First-principles data

When neutral Vac_{Nb} in NbW₃ (P4₂/mmc, no. 131) (Nb-rich limit, 32-atom supercell) is calculated with PET-MAD-S 1.6 (machine-learned potential), the E_form is 3.43 eV.
When neutral Vac_{F} (site 1 of 2) in CsAgF₃ (Cmmm, no. 65) (supercell size: 30 atoms, reference: pure elements) is calculated with PET-MAD-S 1.6 (machine-learned potential) (remark: doubtful), the E_form is 2.31 eV.
We ran r²SCAN on a neutral H interstitial in Ga2Si2O7 (C2/m) (33-atom cell, from the pure elements) and found that its E_form is 2.03 eV.
When neutral Vac_{Se} (site 2 of 2) in ordered GeS₀.₄Se₀.₄Te₀.₂ (Cm, no. 8) (supercell size: 30 atoms, reference: pure elements) is calculated with mBEEF (remark: doubtful: it includes the strain energy of another functional's geometry), the E_form is 2.17 eV.
We ran r²SCAN+D3(BJ) on a neutral S-on-Sn antisite (site 1 of 4) in Sn4S3Se2Te3 (P3m1) (36-atom cell, from the pure elements) and found that its E_form is 1.31 eV.
When neutral Nᵢ in Ba₆Sr₂Pd (Fm3̄m, no. 225) (supercell size: 36 atoms, reference: pure elements) is calculated with r²SCAN+D3(BJ) (remark: doubtful: it includes the strain energy of another functional's geometry), the E_form is -1.78 eV.
We ran HSE on neutral Co_{V} (next to 1 Co and 13 V) in V₈Co (I4/mmm, no. 139) (Co-rich limit, 27-atom supercell) (remark: doubtful: it includes the strain energy of another functional's geometry) and found that its E_form is 0.02 eV.
We ran MS0 on a neutral Hf vacancy in ScHfPd6 (P63/mmc) (32-atom cell, from the pure elements) (remark: doubtful: it includes the strain energy of another functional's geometry) and found that its E_form is 5.98 eV.
When neutral Ag_{Ni} (site 3 of 4) in Ni₄AuAgIn₆ (P2/m, no. 10) (supercell size: 36 atoms, reference: pure elements) is calculated with PET-OMat-S (machine-learned potential), the E_form is 0.62 eV.
We ran GGA-PBEsol on neutral As_{Se} in Sc₂AsSe (P4/mmm, no. 123) (supercell size: 32 atoms, reference: pure elements) and found that its E_form is 0.53 eV.
We ran HSE on neutral Va_{C} (site 2 of 3) in Ti₃V₂C₅ (C2/m, no. 12) (supercell size: 30 atoms, reference: pure elements) (remark: doubtful: it includes the strain energy of another functional's geometry) and found that its E_form is -0.01 eV.
We ran GGA-PBEsol on neutral Vac_{Ca} in CaYAuAg (F4̄3m, no. 216) (supercell size: 32 atoms, reference: pure elements) and found that its E_form is 2.17 eV.